DFT results

gas-phase dissociation MgMeCl → MgMe + Cl | r2SCAN-D4//ωB97X-D3(BJ) (remark: not checked against measurements) | 0 K bond dissociation energy: 4.84 eV
cleavage of the GaO–Cl bond in gas-phase GaOCl | r2SCAN-D4//ωB97X-D3(BJ) (remark: not checked against measurements) | 0 K bond dissociation energy: 3.69 eV
cleavage of the Cu(OH)–Cl bond in gas-phase CuCl(OH) | CCSD(T)//ωB97X-D3(BJ) (remark: not checked against measurements) | 0 K bond dissociation energy: 2.98 eV
cleavage of the GeF3–F bond in gas-phase GeF4 | ωB97M-V//ωB97X-D3(BJ) (remark: not checked against measurements) | 0 K bond dissociation energy: 5.20 eV
gas-phase dissociation GeCl(OEt) → GeCl + OEt | CCSD(T)//ωB97X-D3(BJ) (remark: not checked against measurements; a structure keeps a stray imaginary mode) | 0 K bond dissociation energy: 4.01 eV
gas-phase dissociation GaH3(SMe2) → GaH3 + Me2S | PBE0-D3(BJ)//ωB97X-D3(BJ) (remark: not checked against measurements) | 0 K bond dissociation energy: 0.79 eV
dissociation of gaseous RhCl(CO) into RhCl and CO | CCSD(T)//ωB97X-D3(BJ) (remark: not checked against measurements; a ground state's spin is unsure) | 0 K bond dissociation energy: 1.95 eV
dissociation of gaseous SnH3(CF3) into SnH3 and CF3 | PBE0-D3(BJ)//ωB97X-D3(BJ) (remark: not checked against measurements) | 0 K bond dissociation energy: 2.69 eV
gas-phase dissociation ZnMe(SiCl3) → ZnMe + SiCl3 | r2SCAN-D4//ωB97X-D3(BJ) (remark: not checked against measurements) | 0 K bond dissociation energy: 2.89 eV
gas-phase dissociation WCl5(NHMe2) → WCl4(NHMe2) + Cl | r2SCAN-D4//ωB97X-D3(BJ) (remark: not checked against measurements) | 0 K bond dissociation energy: 2.93 eV
gas-phase dissociation SiF3(OPh) → SiF3 + OPh | B2GP-PLYP-D3(BJ)//ωB97X-D3(BJ) (remark: not checked against measurements; spin-contaminated) | 0 K bond dissociation energy: 4.72 eV
cleavage of the GeHF2–H bond in gas-phase GeH2F2 | ωB97M-V//ωB97X-D3(BJ) (remark: not checked against measurements) | 0 K bond dissociation energy: 3.49 eV
dissociation of gaseous Mo(CO)2(N2) into Mo(CO)2 and N2 | PBE0-D3(BJ)//ωB97X-D3(BJ) (remark: not checked against measurements; a ground state's spin is unsure) | 0 K bond dissociation energy: 1.38 eV
gas-phase dissociation nPrSH → CH3CH2CH2S + H, parent molecule: 1-propanethiol | ωB97M-V//ωB97X-D3(BJ) (remark: not checked against measurements) | 0 K bond dissociation energy: 3.67 eV
gas-phase dissociation TiCpBr3 → TiBr3 + Cp | B2GP-PLYP-D3(BJ)//ωB97X-D3(BJ) (remark: not checked against measurements) | 0 K bond dissociation energy: 3.65 eV
the gas-phase dissociation SiCl2(OH) → SiCl(OH) + Cl | CCSD(T)//ωB97X-D3(BJ) (remark: not checked against measurements) | 0 K bond dissociation energy: 2.65 eV